Computed values

Task: estimate the r2SCAN result for Pd15AgSn4(001) (P4/mmm).
Answer: surface energy 1.5 J/m2

Task: estimate the r2SCAN result for double perovskite Ca2AlTaO6(111).
Answer: surface energy 1.6 J/m2

Q: What does r2SCAN give for the (110) surface of Gd3MgO (Pm-3m)?
A: The surface energy is 1.0 J/m2.

Task: estimate the r2SCAN result for Hf6CoGa2(21-30) (P-62m) (no spin).
Answer: surface energy 2.0 J/m2

Q: What does PBEsol give for Zn16SbSe15(010) (Cm)?
A: The surface energy is 0.4 J/m2.

Q: What does r2SCAN give for WIr2(001) (Cmcm)?
A: The surface energy is 2.9 J/m2.

Q: What does r2SCAN give for Cd2SnSiP4(211) (I-4)?
A: The surface energy is 0.8 J/m2.

Q: What does r2SCAN give for Sc5Co2(312) (C2/c) (no spin)?
A: The surface energy is 1.4 J/m2.

Task: estimate the r2SCAN result for the (110) surface of high-temperature clinoenstatite (magnesium metasilicate).
Answer: surface energy 1.1 J/m2

Q: What does r2SCAN give for Cu2ZnSiTe2S2(12-1) (C2)?
A: The surface energy is 0.4 J/m2.

Q: What does r2SCAN give for Na3InS3(010) (C2/c)?
A: The surface energy is 0.3 J/m2.

Task: estimate the r2SCAN result for the (20-21) surface of Er2PdSi3 (P6/mmm).
Answer: surface energy 1.3 J/m2

Q: What does r2SCAN give for Fe2Al3Si(100) (Fd-3m)?
A: The surface energy is 1.7 J/m2.

Task: estimate the r2SCAN result for NbBe3(0001) (R-3m).
Answer: surface energy 2.7 J/m2

Q: What does r2SCAN give for the (10-2) surface of Sr2ZnWO6 (P21/c)?
A: The surface energy is 1.1 J/m2.

Task: estimate the r2SCAN result for Ti8O2N3(110) (C2/m).
Answer: surface energy 2.1 J/m2